First-principles data

DD-RSH-CAM gives an interstitial B atom (Bᵢ) in 4H-silicon carbide (remark: a lower state may be missing; this method missed its lab check on levels) an emission FWHM at 300 K for electron capture in charge state +2 of 0.45 eV.
rev-vdW-DF2 gives the Si-terminated (210) surface of TiSi (indexed with b < c < a) with a layer of adsorbed O atoms (0.97 nm² cell) a work function for an areal density of 1.0 adsorbates per nm² of 4.65 eV, a mean atoms-in-molecules (Bader) net charge per adsorbate at 1.0 per square nanometre of -1.43 e, a work function for an areal density of 4.1 adsorbates per nm² of 4.74 eV, a mean atoms-in-molecules (Bader) net charge per adsorbate at 4.1 per square nanometre of -1.42 e, a work function for an areal density of 6.2 adsorbates per nm² of 5.01 eV and a mean atoms-in-molecules (Bader) net charge per adsorbate at 6.2 per square nanometre of -1.41 e.
HSE gives Al_Zn near the a-HfO₂/a-InGaZn₄O₇ interface (2.3 Å into the amorphous InGaZn4O7 from interface 1) (remark: one site in one model; shallow levels aren't counted) a lowest-formation-energy charge state across the whole amorphous InGaZn₄O₇ band gap of 1 e.
r²SCAN predicts that a substitutional Si atom (Si_Cu) in Cu (copper) (space group Fm3̄m) has a ΔV_rel, 216-site supercell of 0.5 Å³, a shortest defect–Cu distance of 2.52 Å and a Bader charge on the Si point-defect atom of 0.09 e.
r2SCAN+rVV10 predicts that layered hexagonal (held flat) Al0.75Sc0.25N with Zn on 2.08% of the cation sites and O on 2.08% of the anion sites (stress-free, one quasi-random Al35Sc12ZnN47O cell) (remark: not checked against measurements) has a ΔE vs. wurtzite (B4) of 122.1 meV per formula unit.
harmonic transition-state theory on RPBE//rev-vdW-DF2 gives the O-transfer step from adsorbed CCO to the Ir(211) surface, CCO* → C2* + O* a log10 of the forward rate constant in s⁻¹ at 200 °C of -6.3, a log10 of the forward rate constant in s⁻¹ at 300 °C of -3.0, a log10 of the forward rate constant in s⁻¹ at 400 °C of -0.6 and a common logarithm of the rate constant of the back reaction in s⁻¹ per site, at 300 °C and unit coverages of -4.5.
r²SCAN predicts that Ga-site Na (Na_Ga) in alpha-gallium nitride (charge -2, atom: Ga with 4 N at 1.87 to 1.97 Å, 3.2 Å from the defect) has a ground-state partial charge on gallium from Bader analysis of 1.61 e and a shift in the QTAIM atomic charge of Ga from its value in the defect-free crystal of 0.00 e.
PBEsol ΔSCF on r2SCAN+rVV10 geometries gives an N atom (bonded to H and 2 Si) of intact adsorbed SiMe3(NHSiMe3) on clean Ru(0001) (coverage 0.99 per nm²) (remark: not checked against measurements; at best metastable, as a reacted form is lower) a core-level N 1s binding-energy shift (relative to N bonded to H and 2 Si in gaseous SiMe3(NHSiMe3), after adding the adsorbate-free surface's work function) of -0.62 eV.